First-principles data

formula, space group, system, functional, remark, result
H-phase Ti2AlC, -, -, DFT (LDA), -, density of states within about 0.4 eV of the Fermi level 0.406 states/eV per atom
Ti2NbSi6, C222, -, DFT-r2SCAN, -, density of states within about 0.4 eV of the Fermi level 0.305 states/eV per atom
HfSbSe4, C2/m, -, r2SCAN+D3(BJ)-ATM, -, density of states within about 0.4 eV of the Fermi level 0.287 states/eV per atom
WTi5C4Si2, P3m1, -, DFT-HSE06, -, density of states within about 0.4 eV of the Fermi level 0.234 states/eV per atom
La2Pd3ZnSn4, C222, "Ge substituting for Sn (site 1 of 3), substitution level 1/12", rev-vdW-DF2, -, density of states within about 0.4 eV of the Fermi level 0.430 states/eV per atom
Rh4Zn2SnSi, P4/mmm, -, DFT-r2SCAN, -, density of states within about 0.4 eV of the Fermi level 0.307 states/eV per atom
YbCu2, P63/mmc, -, DFT-r2SCAN, "doubtful: the average over energy may be far from the value at the Fermi level itself, and can even change the other way", density of states within about 0.4 eV of the Fermi level 2.753 states/eV per atom
PdAu5In2, Pbam, "neutral Au-site vacancy (site 2 of 3), supercell of 32 atoms", DFT-PBEsol, -, density of states within about 0.4 eV of the Fermi level 0.364 states/eV per atom
La3Pd4, R-3, "neutral O at an interstitial site, supercell of 28 atoms", vdW-DF2, -, density of states within about 0.4 eV of the Fermi level 0.549 states/eV per atom
YCuBC, P4/nmm, "Co substituting for Cu, 1 in 8", r2SCAN+rVV10, -, density of states within about 0.4 eV of the Fermi level 0.297 states/eV per atom
Sr3RhN3, P63/m, "neutral N vacancy, 28-atom cell", r2SCAN+SOC, -, density of states within about 0.4 eV of the Fermi level 0.567 states/eV per atom
PtGaAl4, Fddd, "neutral Al-on-Ga antisite, supercell of 24 atoms", DFT-HSE06, -, density of states within about 0.4 eV of the Fermi level 0.218 states/eV per atom
Mg3Ir2ZnSi2, P3m1, -, DFT-HSE06, -, density of states within about 0.4 eV of the Fermi level 0.211 states/eV per atom
Ta2V3Co, R-3m, "neutral Co-on-V antisite, 24-atom cell", DFT-r2SCAN, -, density of states within about 0.4 eV of the Fermi level 1.078 states/eV per atom
CaMg2Au2, P2/m, "Ni substituting for Au, 1 in 12", DFT-HSE06, -, density of states within about 0.4 eV of the Fermi level 0.388 states/eV per atom
Sc2SiS, Cmcm, "As substituting for Si, substitution level 1/8", DFT-HSE06, -, density of states within about 0.4 eV of the Fermi level 0.380 states/eV per atom
AgSeO3, -, "neutral Se-site vacancy in a sheet, supercell of 20 atoms", DFT-PBEsol, -, density of states within about 0.4 eV of the Fermi level 0.463 states/eV per atom
ZrPd6Bi, P4/mmm, -, DFT (LDA), -, density of states within about 0.4 eV of the Fermi level 0.437 states/eV per atom
Fe7Co5Ni2, P4/mmm, "Pt substituting for Fe (site 4 of 4), 14.3% Pt doping", DFT-r2SCAN, -, density of states within about 0.4 eV of the Fermi level 0.479 states/eV per atom; spin polarisation near the Fermi level -41.70 %; net spin moment of the cell 28.8 μB; largest spin moment on one atom 3.117 μB
CaAu6Si2, P4/mmm, "Cu substituting for Au (14-fold site), substitution level 1/24", vdW-DF-cx, -, density of states within about 0.4 eV of the Fermi level 0.296 states/eV per atom
IrAg2Zn5, C2/m, "neutral Ag-site vacancy, supercell of 32 atoms", DFT-HSE06, -, density of states within about 0.4 eV of the Fermi level 0.249 states/eV per atom
TiPt2CuAl2, P2/m, "neutral Al-site vacancy (next to 2 Al, 2 Cu, 4 Pt and 2 Ti), supercell of 36 atoms", DFT-HSE06, -, density of states within about 0.4 eV of the Fermi level 0.378 states/eV per atom
Pt2AgS4, I41/amd, -, v2-sregTM, -, density of states within about 0.4 eV of the Fermi level 0.540 states/eV per atom
Ni6Fe4CoPt, P1, -, DFT-PBEsol, -, density of states within about 0.4 eV of the Fermi level 1.040 states/eV per atom; spin polarisation near the Fermi level -50.41 %; largest spin moment on one atom 2.652 μB; energy of mixing from Ni3Fe2Co and Ni3Fe2Pt in the Cm structure 4.877 meV/atom
Nb2W2S5Se3, Pm, -, HSE06+D3(BJ), -, density of states within about 0.4 eV of the Fermi level 0.338 states/eV per atom
Ta3Nb2C2N3, P3m1, "Ru substituting for Ta (site 1 of 3), substitution level 1/12", DFT-HSE06, -, density of states within about 0.4 eV of the Fermi level 0.258 states/eV per atom
La2Zn5Al3, P-4m2, -, HISS, -, density of states within about 0.4 eV of the Fermi level 0.345 states/eV per atom
A15 Mo3Al, Pm-3n, "Li substituting for Mo, 1 in 24", HISS, -, density of states within about 0.4 eV of the Fermi level 0.369 states/eV per atom
ScHfGa6, P4/mmm, "neutral Ga-site vacancy (next to 8 Ga and 4 Sc), supercell of 32 atoms", DFT-PBEsol, -, density of states within about 0.4 eV of the Fermi level 0.337 states/eV per atom
Ca2Ni4PAs3, P-4m2, "S substituting for P, substitution level 1/4", DFT-HSE06, -, density of states within about 0.4 eV of the Fermi level 0.411 states/eV per atom
GaB2P3, P3m1, "neutral B-site vacancy (site 2 of 4), supercell of 48 atoms", DFT-PBEsol, -, density of states within about 0.4 eV of the Fermi level 0.152 states/eV per atom
Ca2AgGa3Al4, C222, "Ge substituting for Ga (4-fold site), substitution level 1/9", DFT-PBEsol, doubtful: it relaxed to a cell whose proportions differ from the given one's by over 8%, density of states within about 0.4 eV of the Fermi level 0.277 states/eV per atom